Calculated properties

formula & space group & case & theory & remark & E$_{form}$ [eV] \\
\hline
Al$_2$Ga$_4$PAs$_5$ & #1 & neutral antisite arsenic on the aluminum sublattice (site 1 of 2), 24-atom supercell, elemental reference states & DFT-PBEsol & - & 2.29 \\
Pd$_3$PtMg$_2$ & #65 & neutral palladium-site vacancy (next to 4 Mg, 4 Pd and 4 Pt), 36-atom supercell, elemental reference states & DFT-HSE06 & doubtful: it includes the strain energy of another functional's geometry & 1.67 \\
Al$_4$Au$_3$Sr$_2$Sb & #115 & neutral gold-site vacancy (4-fold site), 30-atom supercell, elemental reference states & MS1 & doubtful: it includes the strain energy of another functional's geometry & 1.24 \\
Pd$_4$Zr$_3$Sb$_4$ & #121 & neutral zirconium-site vacancy (site 1 of 2), 33-atom supercell, elemental reference states & DFT-r2SCAN & - & 4.24 \\
Fr2GeP2 & Ibam & neutral Ge-on-P antisite, 30-atom cell, from the pure elements & r²SCAN+D3(BJ)-ATM & - & 1.31 \\
Zn$_6$MgO$_7$ & #160 & neutral zinc-site vacancy (site 1 of 6), 42-atom supercell, elemental reference states & DFT-PBEsol & - & 5.49 \\
Sn$_3$AgRh$_4$Sr$_2$ & #115 & neutral tin-site vacancy (4-fold site), 30-atom supercell, elemental reference states & PET-MAD-S 1.6 (machine-learned potential) & - & 2.91 \\
In2Ga2Se3Te & Cm & neutral Se-on-Te antisite, 48-atom cell, from the pure elements & rev-vdW-DF2 & doubtful: it includes the strain energy of another functional's geometry & -0.51 \\